First-principles data

orthorhombic Pb<sub>8</sub>S<sub>7</sub>Se [#65], Sn on the Pb site (site 4 of 4), 6.25% Sn
functional: HSE06
unit-cell edge length a: 8.467 Å
lattice constant b: 23.94 Å
lattice constant c: 4.233 Å
mean distance between the dopant and its 6 nearest neighbours: 2.952 Å
volume change per atom: -0.414 %

(11-20)-oriented hexagonal lithium gold carbide LiAuC<sub>2</sub> surface [#187], 9.4 Å film
functional: HISS+SOC
theoretical direct gap E<sub>g</sub>,dir: 2.345 eV

(001)-oriented tetragonal yttrium scandium arsenide YScAs surface [#129], 15.5 Å film
functional: r2SCAN
electron work function: 2.49 eV

CaIrO4 [C2/c]
functional: r2SCAN
magnetization M: 0.17 μ_B/atom

(110)-oriented tetragonal intermetallic Ru<sub>5</sub>Pt<sub>4</sub> surface [#139], 11.5 Å film
functional: optB88-vdW
electron work function: 5.16 eV

Ba4AuGa [P4/mmm], La substituting for Ba (next to 5 Ba and 4 Ga), 1 in 16
functional: r2SCAN
substitutional energy: -0.05 eV

orthorhombic intermetallic V<sub>3</sub>Cu [#65]
functional: r2SCAN
unit-cell edge length a: 3.083 Å
lattice constant b: 3.901 Å
lattice constant c: 8.489 Å
theoretical density: 7.039 g/cm^3
avg. NN distance r<sub>NN</sub>: 2.486 Å
minimum interatomic distance: 2.486 Å

trigonal calcium copper manganese arsenide Ca<sub>3</sub>Cu<sub>2</sub>Mn<sub>2</sub>As<sub>4</sub> [#164]
functional: PBEsol
electronic density of states near the Fermi level (within about 0.4 eV): 0.321 states/eV per atom
max. atomic spin moment m<sub>s</sub>: 3.409 μ_B

Fe5Ge3 [P63/mcm], Co substituting for Fe (8-fold site), 1 in 20
functional: HSE06
electronic density of states near the Fermi level (within about 0.4 eV): 0.331 states/eV per atom
degree of spin polarisation around E<sub>F</sub>: -21.86 %
max. atomic spin moment m<sub>s</sub>: 3.199 μ_B

rhombohedral intermetallic Nb<sub>6</sub>Zn<sub>7</sub> [#166], Ta on the Nb site (15-fold site), 1 in 24
functional: SOGGA
electronic density of states near the Fermi level (within about 0.4 eV): 0.672 states/eV per atom

orthorhombic intermetallic BaHg<sub>2</sub> [#74], Zn on the Hg site, 1 in 16
functional: HSE06
electronic density of states near the Fermi level (within about 0.4 eV): 0.647 states/eV per atom

L12 Pt<sub>3</sub>Al, Li on the Pt site, 1 in 24
functional: PBEsol
substitutional energy: -0.31 eV